{"compound": "BaCaZr2O6", "space_group": "P4/mmm, No. 123", "system": "initially P4/mmm, polymorph 2", "method": "PBEsol", "crystal density [g/cm^3]": 5.316, "mean distance to the closest neighbouring atom [angstrom]": 2.229, "cell length a [angstrom]": 4.146, "cell parameter along the c axis [angstrom]": 8.286, "min. NN distance for Zr [angstrom]": 2.028}
{"compound": "GeTi5C5Sn", "space_group": "Cm, No. 8", "method": "MACE-MPA-0 (machine-learned potential)", "volume per atom [Å3/atom]": 11.8}
{"compound": "Mg2GeZnS4", "space_group": "P4mm", "system": "+1.5% shear strain between [100] and [001]", "method": "r2SCAN", "remark": "doubtful: the cells may differ in a second way, such as a distortion that only some of them made, so their differences needn't come from the stated change", "mean distance to the closest neighbouring atom [angstrom]": 2.509, "shortest Ge–neighbor distance in the first coordination shell [angstrom]": 2.495}
{"compound": "RuS2", "space_group": "P-3m1, No. 164", "method": "r2SCAN", "remark": "doubtful: it includes the strain energy of another functional's geometry", "relative energy (pyrite phase = 0) [meV per atom]": 400.0}
{"compound": "Ca2GeO4", "space_group": "Pbam, No. 55", "method": "SCAN", "effective mass of electrons [m_e]": 0.40}
{"compound": "PbWS2Te2", "space_group": "P3m1, No. 156", "method": "rev-vdW-DF2", "computed band gap [eV]": 0.00}
{"compound": "Ti6NbN7", "space_group": "R-3m, No. 166", "method": "r2SCAN", "density of electronic states g(E) within roughly 0.4 eV on either side of the Fermi level [states/eV per atom]": 0.415}
{"compound": "YGa3Al2N6", "space_group": "P3m1, No. 156", "method": "PBE", "volume per atom [Å3/atom]": 12.4}